Simulation summary

Within CCSD(T)//ωB97X-D3(BJ), the gas-phase ion-pair formation e⁻ + CCl2BrI → CCl2I⁺ + Br⁻ + e⁻ (remark: not checked against measurements) is found to have a thermochemical reaction threshold ΔE(0 K) of 6.78 eV.
Within HSE06, the Cl_{i} defect in rhombohedral germanium monotelluride (with the pure elements as reservoirs) (remark: a lower state may be missing; the guest may have taken a host atom's site; not checked against measurements) is found to have an E_form (EF at midgap) of 0.63 eV, a stable charge state q at midgap EF of -1 e and a defect formation energy at the valence band maximum (q = -1) of 1.00 eV.